Relaxed structures from a DFT study of Si on As's site at the As core of the 90° Shockley partial in AlAs (F-43m)

They can include metastable forms and reference structures, such as a clean host or a free molecule. Learned potentials proposed many of the starting structures, and made any amorphous part.

The defect in the dipole's cell (Al288As287Si, charge -2, net moment 1 μB), relaxed in r2SCAN:
576
Lattice="19.6482 -19.728 0.0167 22.0094 19.728 -0.0284 0 0 16.0645" pbc="T T T"
Al 22.73 -16.021 0.012
As 22.633 -13.559 0.009
Al 18.005 -12.733 0.01
As 10.989 -10.264 0.019
As 17.98 -10.268 0.009
As 24.9 -10.246 0.003
Al 20.304 -9.447 0.009
As 20.345 -6.985 0.011
As 27.235 -6.993 0.007
Al 22.667 -6.154 0.01
Al 29.547 -6.197 0.022
Al 8.61 -6.124 0.016
Al 15.719 -6.147 0.003
As 8.517 -3.667 0.018
As 15.852 -3.691 0
As 22.801 -3.694 0.012
As 29.611 -3.737 0.015
Al 3.813 -2.862 0.007
Al 18.215 -2.87 0.009
Al 25.131 -2.858 0.006
As 18.582 -0.427 0.003
Al 1.101 0.417 0.011
Al 7.931 0.404 0.039
Al 20.906 0.42 0
As 35.476 2.829 -0.001
As 21.2 2.874 0.004
Al 23.536 3.707 0.004
Al 16.688 3.756 0.005
As 30.65 6.124 0.027
As 16.755 6.197 0.009
As 23.639 6.17 0.004
Al 19.051 7.002 0.004
Al 25.973 6.982 0.008
Al 32.988 6.97 -0.004
As 12.153 9.423 -0.006
As 26.002 9.45 0.001
As 19.067 9.453 0.004
Al 14.461 10.205 0.02
Al 21.367 10.283 -0.003
Al 28.328 10.278 0.009
As 21.323 12.743 -0.012
As 28.299 12.745 -0.008
Al 16.719 13.483 -0.013
Al 23.63 13.568 -0.014
As 3.439 -0.415 0.071
Al 30.642 3.636 0.071
As 14.438 12.64 0.052
Al 31.94 -3.018 0.173
Al 13.971 0.616 0.257
As 32.517 -0.613 0.64
Al 11.648 0.608 1.364
As 34.785 -0.623 1.742
As 12.258 -3.576 1.86
As 10.966 2.934 1.924
As 16.976 -16.844 2.01
Al 19.286 -16.014 2.017
As 19.175 -13.555 2.016
As 26.066 -13.521 1.993
Al 14.475 -12.762 2.016
Al 21.486 -12.732 2.015
As 14.477 -10.277 2.013
As 21.456 -10.273 2.014
As 28.337 -10.271 2.002
Al 30.65 -9.508 2.014
Al 9.828 -9.401 2.032
Al 16.813 -9.447 2.018
Al 23.764 -9.438 2.015
As 30.638 -7.077 2.024
As 16.858 -6.977 2.024
As 23.8 -6.983 2.015
As 9.841 -6.906 2.022
Al 19.198 -6.158 2.02
Al 26.113 -6.163 2.014
Al 12.191 -6.06 1.953
As 5.031 -3.669 2.024
As 19.336 -3.696 2.026
As 26.222 -3.706 2.014
Al 35.156 -3.052 1.995
Al 21.681 -2.858 2.017
Al 28.543 -2.904 2.031
Al 14.702 -2.817 1.989
As 22.028 -0.409 2.005
As 28.872 -0.447 1.975
Al 17.543 0.407 2.038
Al 24.393 0.419 1.968
Al 39.325 0.429 1.968
As 4.226 2.872 1.999
As 17.77 2.867 2.012
As 24.702 2.875 2.003
Al 34.188 3.581 2.005
Al 20.075 3.702 2.015
Al 27.079 3.662 2.012
Al 6.489 3.759 1.964
Al 13.234 3.795 1.974
As 27.145 6.141 2.011
As 34.151 6.085 1.996
As 13.295 6.23 2.008
As 20.18 6.163 2.012
Al 8.715 7.018 1.961
Al 15.605 6.985 2.018
Al 22.492 6.996 2.012
Al 29.49 6.957 2.045
As 15.613 9.426 2.031
As 29.515 9.448 2.018
As 22.523 9.461 2.007
Al 17.907 10.253 2.013
Al 24.841 10.288 2.007
As 17.867 12.705 2.009
As 24.81 12.754 1.998
Al 20.154 13.548 1.998
Al 27.131 13.594 2.002
As 20.039 16.005 1.981
Al 22.323 16.849 1.98
As 21.996 19.305 1.984
Al 32.942 -6.327 2.095
Al 7.356 -2.79 2.059
As 15.267 -0.422 2.067
Al 4.644 0.426 2.054
As 31.769 2.794 2.116
As 32.914 -3.909 2.196
As 7.024 -0.341 2.18
Al 31.164 0.393 2.384
As 11.791 -0.388 3.678
Al 11.2 -2.76 3.93
As 38.124 -0.423 3.916
Al 35.73 0.4 3.878
As 20.443 -16.849 4.023
Al 22.743 -16.02 4.027
As 15.675 -13.57 4.02
As 22.633 -13.563 4.023
Al 18.001 -12.742 4.022
Al 24.931 -12.732 4.017
As 10.991 -10.278 4.032
As 17.981 -10.278 4.021
As 24.892 -10.281 4.02
Al 20.304 -9.452 4.022
Al 27.196 -9.473 4.014
Al 13.314 -9.404 4.013
As 20.349 -6.992 4.022
As 27.197 -7.034 4.024
As 13.337 -6.912 3.994
Al 29.507 -6.279 4.032
Al 22.669 -6.155 4.022
Al 15.697 -6.124 4.029
Al 8.683 -6.007 4.033
As 29.52 -3.861 4.041
As 36.283 -3.775 4.037
As 15.8 -3.657 4.039
As 22.801 -3.698 4.02
As 8.713 -3.49 4.038
Al 3.792 -2.872 4.023
Al 18.186 -2.854 4.028
Al 25.129 -2.865 4.025
As 3.446 -0.419 4.017
As 25.442 -0.416 4.002
Al 1.125 0.423 3.998
Al 14.089 0.39 4.041
Al 20.914 0.418 4.035
Al 27.792 0.371 4.025
As 28.22 2.83 4.045
As 14.324 2.863 3.968
As 21.212 2.873 4.018
As 35.444 2.85 3.997
As 7.563 3.016 3.998
Al 16.624 3.683 4.011
Al 23.548 3.704 4.014
Al 37.782 3.692 3.982
Al 9.864 3.788 3.953
As 16.724 6.142 4.022
As 9.858 6.233 3.963
As 23.652 6.172 4.014
Al 12.156 7.02 4.01
Al 19.027 6.97 4.018
Al 25.985 6.994 4.015
Al 32.987 6.953 4.013
As 19.055 9.427 4.017
As 12.149 9.455 4.018
As 26.024 9.472 4.01
Al 14.465 10.211 4.045
Al 21.356 10.267 4.014
Al 28.355 10.319 4.017
As 21.315 12.728 4.006
As 28.36 12.809 4.004
Al 16.717 13.5 4.024
Al 23.62 13.558 4.003
As 23.499 16.016 3.99
Al 18.876 16.851 3.979
As 18.57 -0.412 4.086
Al 30.625 3.602 4.132
As 30.65 6.099 4.072
As 14.446 12.642 4.081
Al 31.777 -3.027 4.189
Al 8.046 0.617 4.273
As 31.47 -0.642 4.555
Al 10.366 0.605 5.384
Al 39.298 0.417 5.937
As 10.979 2.938 5.939
As 16.954 -16.853 6.022
Al 19.273 -16.026 6.028
As 19.166 -13.564 6.032
As 26.064 -13.52 6.039
Al 14.504 -12.731 6.029
Al 21.479 -12.741 6.032
As 14.489 -10.256 6.018
As 21.447 -10.281 6.032
As 28.341 -10.27 6.021
Al 30.65 -9.488 6.044
Al 9.828 -9.406 6.039
Al 16.823 -9.442 6.027
Al 23.755 -9.447 6.026
As 16.867 -6.98 6.023
As 23.784 -6.995 6.032
As 9.84 -6.911 6.037
Al 19.204 -6.161 6.028
Al 26.096 -6.183 6.034
Al 12.188 -6.062 6.022
As 5.008 -3.7 6.021
As 19.339 -3.705 6.024
As 26.187 -3.738 6.041
As 12.247 -3.574 6.024
Al 21.68 -2.866 6.027
Al 28.488 -2.911 6.034
Al 35.128 -2.94 6.032
Al 7.321 -2.807 6.029
As 28.936 -0.527 5.962
As 34.876 -0.476 5.952
As 22.026 -0.42 6.031
Al 24.352 0.427 6.017
As 4.217 2.878 6.025
As 17.746 2.861 6.024
As 24.684 2.882 6.028
Al 13.268 3.727 5.984
Al 20.064 3.689 6.022
Al 27.047 3.693 6.033
Al 34.256 3.673 6.043
Al 6.489 3.759 6.032
As 34.191 6.148 6.021
As 13.291 6.178 6.003
As 20.175 6.153 6.025
As 27.133 6.165 6.03
Al 8.718 7.014 5.982
Al 15.595 6.969 6.031
Al 22.489 6.985 6.022
As 15.61 9.414 6.049
As 22.52 9.449 6.02
As 29.51 9.462 6.03
Al 17.908 10.238 6.026
Al 24.838 10.274 6.018
As 17.875 12.687 6.022
As 24.801 12.738 6.009
Al 20.155 13.553 6.011
Al 27.12 13.571 6.007
As 20.038 16.016 5.992
Al 22.325 16.857 5.996
As 22.008 19.317 5.974
As 30.642 -7.054 6.053
Al 32.944 -6.282 6.102
Al 14.662 -2.795 6.066
As 6.75 -0.408 6.103
Al 4.478 0.416 6.062
Al 17.373 0.415 6.078
As 31.933 2.8 6.15
Al 29.477 6.977 6.055
As 32.909 -3.851 6.172
As 14.986 -0.349 6.189
Al 32.61 0.404 6.397
As 10.221 -0.405 7.682
Al 10.836 -2.785 7.937
Al 27.823 0.386 7.937
Al 35.981 0.397 7.915
As 20.432 -16.853 8.039
Al 22.73 -16.022 8.044
As 15.679 -13.557 8.04
As 22.633 -13.56 8.04
Al 18.003 -12.734 8.042
Al 24.922 -12.696 8.034
As 17.977 -10.27 8.04
As 24.898 -10.248 8.036
Al 13.32 -9.431 8.03
Al 20.301 -9.45 8.04
Al 27.21 -9.447 8.029
As 13.365 -6.956 8.009
As 20.338 -6.989 8.042
As 27.23 -6.998 8.04
Al 22.659 -6.158 8.041
Al 8.61 -6.125 8.048
Al 15.716 -6.15 8.034
As 36.281 -3.799 8.019
As 8.517 -3.668 8.049
As 15.849 -3.693 8.031
As 22.782 -3.7 8.043
Al 3.814 -2.862 8.039
Al 18.211 -2.872 8.037
Al 25.105 -2.86 8.036
As 18.574 -0.43 8.031
As 25.45 -0.413 8.02
As 38.286 -0.435 7.987
Al 1.104 0.418 8.043
Al 20.895 0.419 8.023
As 28.217 2.843 8.029
As 35.473 2.834 8.039
As 7.628 2.88 8.012
As 21.198 2.872 8.034
As 14.404 3.013 8.019
Al 23.534 3.705 8.035
Al 37.79 3.706 8.015
Al 9.883 3.769 7.954
Al 16.69 3.753 8.035
As 9.854 6.212 7.985
As 16.756 6.194 8.04
As 23.639 6.168 8.035
Al 12.161 6.986 8.012
Al 19.053 6.999 8.035
Al 25.971 6.983 8.04
Al 32.979 6.961 8.03
As 12.154 9.423 8.021
As 19.069 9.451 8.036
As 26.001 9.451 8.032
Al 21.369 10.281 8.028
Al 28.329 10.276 8.04
As 21.325 12.741 8.02
As 28.299 12.745 8.023
Al 16.717 13.484 8.025
Al 23.631 13.567 8.018
As 23.515 16.026 8.004
Al 18.883 16.828 8.008
As 10.986 -10.271 8.051
Al 29.54 -6.201 8.058
As 29.595 -3.748 8.056
As 3.441 -0.415 8.102
Al 7.931 0.405 8.07
Al 30.62 3.604 8.113
As 30.645 6.102 8.057
Al 14.457 10.219 8.056
As 14.43 12.659 8.095
Al 31.909 -3.008 8.241
Al 13.974 0.614 8.287
As 32.428 -0.592 8.722
Al 11.65 0.607 9.395
As 34.742 -0.616 9.768
As 12.257 -3.576 9.892
As 16.978 -16.843 10.042
Al 19.287 -16.014 10.049
As 19.174 -13.556 10.047
As 26.065 -13.524 10.025
Al 14.472 -12.763 10.049
Al 21.485 -12.735 10.047
As 14.474 -10.278 10.045
As 21.452 -10.276 10.046
As 28.337 -10.276 10.032
Al 30.653 -9.518 10.043
Al 23.76 -9.444 10.047
As 30.641 -7.091 10.049
As 23.79 -6.99 10.047
Al 26.102 -6.174 10.046
Al 12.191 -6.061 9.985
As 26.195 -3.719 10.041
Al 35.126 -3.044 10.033
Al 21.665 -2.863 10.05
Al 14.702 -2.818 10.022
As 28.813 -0.466 9.978
As 21.975 -0.411 10.049
Al 24.317 0.429 10.017
Al 39.337 0.432 10.005
As 4.226 2.871 10.031
As 10.967 2.933 9.955
As 17.769 2.865 10.044
As 24.687 2.879 10.043
Al 34.173 3.582 10.042
Al 20.074 3.699 10.047
Al 6.489 3.757 9.996
Al 13.235 3.794 10.006
As 34.147 6.085 10.03
As 13.296 6.229 10.039
As 20.181 6.16 10.044
As 27.139 6.15 10.048
Al 8.715 7.014 9.992
Al 15.606 6.984 10.047
Al 22.492 6.995 10.044
As 29.515 9.445 10.048
As 22.524 9.459 10.039
Al 17.908 10.251 10.045
Al 24.841 10.288 10.039
As 17.869 12.702 10.041
As 24.811 12.754 10.03
Al 20.156 13.545 10.03
Al 27.132 13.594 10.033
As 20.044 16.003 10.014
Al 22.327 16.848 10.012
As 22.005 19.304 10.018
Al 9.827 -9.402 10.063
Al 16.811 -9.449 10.05
As 16.854 -6.979 10.056
As 9.841 -6.906 10.053
Al 32.93 -6.296 10.141
Al 19.193 -6.162 10.052
As 5.032 -3.669 10.056
As 19.323 -3.7 10.06
Al 28.508 -2.918 10.062
Al 7.357 -2.79 10.091
As 15.267 -0.423 10.099
Al 4.646 0.425 10.086
Al 17.544 0.404 10.071
Al 27.065 3.674 10.05
Al 29.489 6.952 10.073
As 15.614 9.426 10.059
As 7.026 -0.341 10.212
As 31.761 2.781 10.151
As 32.876 -3.875 10.276
Al 31.074 0.388 10.543
As 11.792 -0.388 11.71
As 38.124 -0.422 11.942
Al 35.732 0.406 11.893
Al 24.928 -12.74 12.049
Al 27.188 -9.492 12.045
Al 13.314 -9.402 12.046
As 13.336 -6.91 12.027
As 29.49 -3.927 12.045
Al 25.11 -2.873 12.049
Al 11.201 -2.76 11.962
As 3.45 -0.42 12.05
As 25.393 -0.42 12.03
Al 1.13 0.423 12.032
Al 27.721 0.38 11.975
As 14.323 2.863 12
As 35.446 2.856 12.026
As 7.563 3.015 12.031
Al 16.624 3.681 12.043
Al 37.783 3.695 12.013
Al 9.865 3.786 11.985
As 9.857 6.23 11.995
Al 12.156 7.017 12.042
Al 19.028 6.968 12.05
Al 32.986 6.958 12.045
As 19.056 9.425 12.048
As 26.023 9.476 12.045
Al 21.357 10.266 12.046
Al 28.355 10.319 12.048
As 21.317 12.726 12.037
As 28.361 12.809 12.036
Al 23.622 13.557 12.035
As 23.502 16.015 12.022
Al 18.875 16.851 12.007
As 20.443 -16.851 12.055
Al 22.743 -16.023 12.059
As 15.676 -13.567 12.051
As 22.629 -13.567 12.055
Al 18.002 -12.741 12.054
As 10.99 -10.274 12.064
As 17.98 -10.278 12.053
As 24.884 -10.291 12.052
Al 20.303 -9.454 12.054
As 27.182 -7.059 12.053
As 20.344 -6.994 12.054
Al 29.497 -6.329 12.057
Al 22.663 -6.159 12.053
Al 15.696 -6.123 12.062
Al 8.684 -6.007 12.065
As 36.281 -3.772 12.059
As 15.798 -3.657 12.074
As 22.787 -3.703 12.053
As 8.714 -3.49 12.07
Al 3.795 -2.872 12.055
Al 18.183 -2.855 12.066
As 18.558 -0.412 12.128
Al 14.089 0.39 12.074
Al 20.896 0.421 12.086
As 28.219 2.827 12.072
As 21.207 2.875 12.056
Al 23.541 3.71 12.051
As 16.724 6.14 12.052
As 30.647 6.103 12.103
As 23.65 6.177 12.05
Al 25.982 7 12.051
As 12.149 9.451 12.051
Al 14.465 10.207 12.072
As 14.448 12.637 12.105
Al 16.717 13.502 12.053
Al 30.638 3.606 12.167
Al 31.688 -2.968 12.272
Al 8.046 0.616 12.305
Si 31.16 -0.618 12.811
Al 10.366 0.604 13.417
As 28.93 -0.601 13.846
As 34.842 -0.479 13.942
Al 28.478 -3 14.032
Al 35.116 -2.942 14.049
Al 39.298 0.417 13.963
As 10.978 2.937 13.972
Al 13.267 3.727 14.017
As 13.29 6.178 14.037
Al 8.717 7.01 14.015
As 17.877 12.686 14.049
As 24.801 12.739 14.043
Al 20.156 13.553 14.041
Al 27.121 13.571 14.04
As 20.04 16.015 14.018
Al 22.326 16.857 14.026
As 22.008 19.316 14.004
As 16.955 -16.853 14.051
Al 19.273 -16.027 14.06
As 19.165 -13.565 14.064
As 26.063 -13.523 14.072
Al 14.512 -12.721 14.06
Al 21.479 -12.743 14.064
As 21.445 -10.283 14.064
As 28.339 -10.275 14.054
As 14.493 -10.248 14.05
Al 23.753 -9.453 14.058
Al 30.649 -9.497 14.078
Al 9.828 -9.403 14.071
Al 16.827 -9.438 14.06
As 30.642 -7.065 14.085
As 16.87 -6.976 14.056
As 23.778 -7.001 14.064
As 9.84 -6.908 14.07
Al 32.947 -6.299 14.127
Al 19.207 -6.159 14.062
Al 26.091 -6.201 14.063
Al 12.188 -6.061 14.055
As 26.167 -3.755 14.064
As 5.009 -3.701 14.055
As 19.342 -3.703 14.061
As 12.247 -3.573 14.057
Al 21.684 -2.865 14.065
Al 7.321 -2.808 14.062
Al 14.661 -2.795 14.101
As 6.751 -0.409 14.137
As 22.034 -0.418 14.074
Al 4.478 0.415 14.096
Al 17.368 0.417 14.12
Al 24.361 0.431 14.06
As 4.216 2.877 14.058
As 17.743 2.863 14.059
As 24.685 2.885 14.062
Al 20.061 3.692 14.059
Al 27.048 3.692 14.056
Al 34.269 3.694 14.073
Al 6.489 3.757 14.064
As 20.173 6.155 14.059
As 27.135 6.165 14.062
As 34.201 6.165 14.05
Al 15.595 6.965 14.061
Al 22.487 6.987 14.057
Al 29.478 6.983 14.085
As 15.612 9.408 14.076
As 22.519 9.451 14.054
As 29.51 9.466 14.062
Al 17.908 10.237 14.056
Al 24.837 10.276 14.052
As 32.909 -3.876 14.176
As 14.983 -0.348 14.225
As 31.955 2.842 14.189
Al 32.581 0.419 14.425
As 10.221 -0.404 15.716
Al 27.956 0.387 15.95
Al 35.965 0.387 15.912
As 13.367 -6.952 16.042
As 36.284 -3.8 16.034
Al 10.836 -2.784 15.971
As 25.556 -0.414 16.016
As 38.277 -0.435 16.007
As 28.248 2.846 16.041
As 7.627 2.88 16.045
Al 37.792 3.704 16.046
Al 9.882 3.769 15.987
As 9.853 6.212 16.019
Al 12.16 6.986 16.047
As 23.513 16.027 16.037
Al 18.884 16.828 16.032
As 20.432 -16.853 16.072
As 15.681 -13.557 16.072
Al 24.923 -12.695 16.066
Al 13.324 -9.427 16.063
Al 27.212 -9.444 16.061
As 14.403 3.014 16.052
